ScAsO4 (space group Pbcn, orthorhombic) was studied in r2SCAN, where its harmonic mean of the directional hole effective masses equals 4.185 m₀ and its highest Γ-point phonon frequency of the simulation cell equals 861.6 cm⁻¹.

Within TASK, Pb4Cd2SeTe5 (space group P3m1, trigonal) is found to have a harmonic mean of the directional hole effective masses of 0.346 m₀.

Within r2SCAN, Ba3InN3 (barium indium nitride) (space group P6_3/m, hexagonal) is found to have a harmonic mean of the directional hole effective masses of 1.022 m₀.

RbK3AuICl2 (space group Pm, monoclinic) was studied in PBEsol (remark: doubtful), where its harmonic mean of the directional hole effective masses equals 1.543 m₀.

CsK2LiCl4 (space group Cmmm) was studied in HISS+SOC (remark: doubtful), where its harmonic mean of the directional hole effective masses equals 1.739 m₀.

AlSc2In2N5 (aluminum scandium indium nitride) (space group Imm2, orthorhombic) was studied in PBEsol, where its harmonic mean of the directional hole effective masses equals 0.476 m₀.

Within rMS-RPBEl, Fr2GeCl4 (space group I4/mmm, tetragonal) is found to have a harmonic mean of the directional hole effective masses of 0.312 m₀.

LaAuOS (space group Cmme, orthorhombic) was studied in PBEsol, where its harmonic mean of the directional hole effective masses equals 0.268 m₀, its Hill-averaged shear modulus GH equals 33.96 GPa, its polycrystalline Young's modulus (Hill) equals 89.96 GPa, its Voigt-Reuss-Hill Poisson ratio ν_VRH equals 0.324 and its longitudinal acoustic velocity (polycrystalline average) equals 3.927 km s⁻¹.

Within r²SCAN+D3(BJ), CsRbAlInO4 (space group P2/m, monoclinic) (remark: doubtful) is found to have a harmonic mean of the directional hole effective masses of 1.113 m₀.

ZrGe2O6 (space group P-31m) was studied in r2SCAN, where its harmonic mean of the directional hole effective masses equals 1.918 m₀.

Within PBEsol, Pb2AlNbO6 (lead aluminum niobium oxide) (space group Fm-3m, cubic) is found to have a harmonic mean of the directional hole effective masses of 0.424 m₀, a Hill-averaged shear modulus GH of 95.47 GPa, a polycrystalline Young's modulus (Hill) of 244.4 GPa, a C11 of 291.8 GPa and a C12 of 131.8 GPa.

Within AM05, KNa2Au3P2 (potassium sodium gold phosphide) (space group R-3m, rhombohedral) is found to have a harmonic mean of the directional hole effective masses of 0.262 m₀.